First-principles data

α-Al2O3 [R-3c], Rh on Al's site, charge -2, spin 1, about C3 symmetry, nucleus: O with 3 Al at 1.76 to 1.88 Å and 1 Rh at 2.13 Å, 2.13 Å from the atom with the most spin, mean of 3 alike | r2SCAN on HSE06 geometries (remark: in a test radical the isotropic part was over 25% off the all-electron value) | ¹⁷O isotropic hyperfine coupling constant: -24.9 MHz | ¹⁷O anisotropic hfi parameter (A∥ − a)/2: -5.15 MHz
monoclinic HfO<sub>2</sub> [P2<sub>1</sub>/c], substitutional Si impurity at the Hf site adjacent to a substitutional Al impurity at the Hf site (SiHf–AlHf), charge 0, spin 1/2, about C1 symmetry, nucleus: O with 4 Hf at 2.14 to 2.32 Å, 2.49 Å from the atom with the most spin | DD-PBE0 on HSE06 geometries (remark: a lower, rearranged state exists) | ¹⁷O isotropic hyperfine coupling constant: -14.0 MHz | ¹⁷O anisotropic hfi parameter (A∥ − a)/2: -7.17 MHz | oxygen-17 quadrupole coupling constant (QCC): -0.80 MHz | atomic spin population (Voronoi partitioning): 0.040 electrons